First-principles data

Mn₂V₃Sb(PO₄)₆ (P1) was studied in r²SCAN+U, where its electric field gradient Vzz at Sb equals 0.56 ×10²¹ V/m², its asymmetry parameter η of the Sb EFG tensor equals 0.78, its magnitude of CQ(Sb) equals 7.29 MHz and its highest pure quadrupole resonance frequency of antimony equals 2.00 MHz. Within r2SCAN meta-GGA, TlH₂F₃ (C2/c) is found to have an electric field gradient Vzz at Tl of 6.30 ×10²¹ V/m², an asymmetry parameter η of the Tl EFG tensor of 0.15, an electric field gradient Vzz at H of 1.72 ×10²¹ V/m², an asymmetry parameter η of the H EFG tensor of 0.05, a magnitude of CQ(H) of 0.119 MHz and a highest pure quadrupole resonance frequency of hydrogen of 0.091 MHz. HfAsTe (Immm) was studied in r2SCAN meta-GGA, where its electric field gradient Vzz at Hf equals -9.77 ×10²¹ V/m², its asymmetry parameter η of the Hf EFG tensor equals 0.04, its magnitude of CQ(Hf) equals 796 MHz, its highest pure quadrupole resonance frequency of hafnium equals 171 MHz, its electric field gradient Vzz at As equals 24.1 ×10²¹ V/m² and its asymmetry parameter η of the As EFG tensor equals 0.20. Nb₂Mo₈Ga (C2/m) was studied in r2SCAN meta-GGA, where its electric field gradient Vzz at Nb equals -2.51 ×10²¹ V/m², its asymmetry parameter η of the Nb EFG tensor equals 0.74, its magnitude of CQ(Nb) equals 19.4 MHz, its highest pure quadrupole resonance frequency of niobium equals 3.08 MHz, its electric field gradient Vzz at Ga equals 2.01 ×10²¹ V/m² and its asymmetry parameter η of the Ga EFG tensor equals 0.14. Within r2SCAN meta-GGA, BaAg4S3 (Cmcm) is found to have an electric field gradient Vzz at Ba of -5.48 ×10²¹ V/m², an asymmetry parameter η of the Ba EFG tensor of 0.68, a magnitude of CQ(Ba) of 31.3 MHz and a highest pure quadrupole resonance frequency of barium of 16.8 MHz. BaCoZnGa2 (P4/mmm) was studied in r2SCAN meta-GGA, where its electric field gradient Vzz at Ga equals -16.8 ×10²¹ V/m², its asymmetry parameter η of the Ga EFG tensor equals 0.10, its magnitude of CQ(Ga) equals 69.5 MHz and its highest pure quadrupole resonance frequency of gallium equals 34.8 MHz. Within r2SCAN meta-GGA, La2CrO2Se2 (P-1) is found to have an electric field gradient Vzz at La of 13.0 ×10²¹ V/m², an asymmetry parameter η of the La EFG tensor of 0.82, a magnitude of CQ(La) of 64.7 MHz, a highest pure quadrupole resonance frequency of lanthanum of 12.9 MHz, an electric field gradient Vzz at Cr of 2.15 ×10²¹ V/m² and an asymmetry parameter η of the Cr EFG tensor of 0.28. Within r2SCAN meta-GGA, LuBi2O4I (P4/mmm) is found to have an electric field gradient Vzz at I of 15.9 ×10²¹ V/m², an asymmetry parameter η of the I EFG tensor of 0.00, a magnitude of CQ(I) of 265 MHz and a highest pure quadrupole resonance frequency of iodine of 79.5 MHz.